1. Tl2VI4Br2 (space group C2/m): r2SCAN+U+rVV10 absolute value of eQV_zz/h at the bromine nucleus 123 MHz, highest nuclear quadrupole resonance frequency of bromine 61.7 MHz
2. K3NdPm2Te6 (space group C2/m): HSE (remark: 4f levels left out) calculated smallest valence-to-conduction band separation at the same k-point 2.45 eV, calculated energy gap including spin-orbit interaction 1.57 eV, calculated lowest direct bandgap including spin-orbit interaction 2.33 eV
3. BaIrCuZn (space group R3m): r²SCAN L* value 78, colour parameter a* -2, b* value 1, CIE 1976 a,b chroma 2
4. Ta3Pd (space group Cmmm): r²SCAN enthalpy of formation -0.16 eV atom⁻¹
5. Y5GaTe5 (space group C2/m): r2SCAN+rVV10 incompressibility 51 GPa
6. TiRuTe (space group F-43m): r²SCAN enthalpy of formation -0.69 eV atom⁻¹
7. LaHfTaN3 (space group P21/m): r²SCAN plasma energy 2.74 eV, Fermi velocity vF (rms) 3.68 ×10⁵ m/s, ρ0 × λ 25.2 ×10⁻¹⁶ Ω m², ωp,min 1.96 eV, maximum Drude plasma frequency 3.52 eV, best-axis ρλ 15.7 ×10⁻¹⁶ Ω m²
8. LaCo6Ga6 (space group Immm): r²SCAN Fermi-level density of states 0.42 per eV per atom
9. Ba6SrIr (space group C2/c): r²SCAN (remark: metallic, and in good metals electrons carry most of the heat) B/G 1.61, compressional wave velocity 2.07 km/s, transverse speed of sound 1.21 km/s, average elastic wave velocity vm 1.34 km/s, Debye temperature TD 103 K, lower limit of lattice thermal conductivity 0.17 W m⁻¹ K⁻¹
10. FeCoRhGa (space group F-43m): r²SCAN spontaneous magnetization 1.16 T, spin polarization ratio at the Fermi level 93 %
11. Li2MnP2O7 (space group P21/c): r2SCAN+U number of 3d electrons per manganese atom in filled states 5.2, centre of gravity of the occupied Mn 3d states with respect to the top of the valence band -1.91 eV, number of 3p electrons per phosphorus atom in filled states 1.1, centre of gravity of the occupied P 3p states with respect to the top of the valence band -6.32 eV, number of 2p electrons per oxygen atom in filled states 5.1, centre of gravity of the occupied O 2p states with respect to the top of the valence band -3.98 eV
12. Tl2Nb3Br9 (space group C2/m): r2SCAN+rVV10 me* at 11° from [101] 6.6 m₀, me* at 4° from [10−1] 12 m₀, electron effective mass along [010] 12 m₀
13. Mg6HgPb2 (space group P-62m): r²SCAN mean net atomic charge of Mg from Bader analysis 1.45 e, mean net atomic charge of Hg from Bader analysis -3.63 e, mean net atomic charge of Pb from Bader analysis -2.54 e
14. MnRuSi2 (space group P4/mmm): r²SCAN Fermi-level density of states 0.42 per eV per atom
15. LuB2C (space group Pbam): r²SCAN absorption cross section per unit volume of a small sphere in water from 400 to 700 nm 24 μm²/μm³, absorption cross section per unit volume of a small sphere in water from 700 to 1350 nm 8.9 μm²/μm³
16. C13H13Cl3CuN4O2 (space group P-1): r2SCAN+rVV10 number of 2p electrons per nitrogen atom in filled states 3.4, centre of gravity of the occupied N 2p states with respect to the top of the valence band -5.72 eV, number of 1s electrons per hydrogen atom in filled states 0.5, centre of gravity of the occupied H 1s states with respect to the top of the valence band -6.65 eV, number of 3p electrons per chlorine atom in filled states 5.6, centre of gravity of the occupied Cl 3p states with respect to the top of the valence band -1.68 eV
17. YbCd (space group Pm-3m): r²SCAN 450 nm reflectance 48 %, 550 nm reflectance 47 %, 633 nm reflectance 52 %, 650 nm reflectance 54 %
18. Mn3Ir (space group Pmmn): r²SCAN (remark: metallic, and in good metals electrons carry most of the heat) B/G 2.22, compressional wave velocity 4.54 km/s, transverse speed of sound 2.41 km/s, average elastic wave velocity vm 2.69 km/s, Debye temperature TD 331 K, lower limit of lattice thermal conductivity 0.89 W m⁻¹ K⁻¹
19. ScNi6Si4 (space group P-6m2): r²SCAN Fermi-level density of states 0.47 per eV per atom
20. Cs6SF4 (space group Cmcm): r2SCAN+rVV10 V/N 29.9 A^3/atom
21. La2Pd2GeSb (space group P-6m2): r²SCAN Im ε_inter at ħω = 3 eV 9.9, Im ε_inter at ħω = 5 eV 7.4
22. Hf3Mo2Pt (space group P-3m1): r²SCAN free-carrier plasma energy without interband screening 4.53 eV, lowest bare plasma energy over all polarisations 4.17 eV, lowest plasmon energy ħω_pl 13.88 eV, localized surface plasmon resonance quality factor −ε1/ε2 at 633 nm 0.17, αs (opaque sample) 38 %, daylight transmission at 10 nm thickness 20 %
23. Sr3Al2Si4 (space group C2/m): r²SCAN average QTAIM atomic volume of Sr 19.8 Å^3, average QTAIM atomic volume of Al 9.8 Å^3, average QTAIM atomic volume of Si 33.7 Å^3
24. Dy5Ho3N8 (space group R-3m): HSE (remark: 4f levels left out) calculated smallest valence-to-conduction band separation at the same k-point 0.86 eV